Mg7ZnO8 [Cmmm], neutral Vac_Mg center (site 3 of 3), calculated in a cell of 32 atoms | LDA | average outward displacement of the defect's nearest neighbors: 0.141 Å | maximum host-atom displacement Δr_max: 0.204 Å